DFT results

## GaMg3Ca in P21/m
r2SCAN results
450 nm reflectance: 70 %
550 nm reflectance: 68 %
633 nm reflectance: 66 %
650 nm reflectance: 64 %

## IrScBa2O6 in Fm-3m
r2SCAN results
450 nm reflectance: 18 %
550 nm reflectance: 22 %
633 nm reflectance: 19 %
650 nm reflectance: 19 %

## FeMn in Pmmn
r2SCAN results
450 nm reflectance: 55 %
550 nm reflectance: 55 %
633 nm reflectance: 59 %
650 nm reflectance: 60 %

## Sn3Rh4ScLa2 in P-4m2
r2SCAN results
450 nm reflectance: 50 %
550 nm reflectance: 50 %
633 nm reflectance: 47 %
650 nm reflectance: 46 %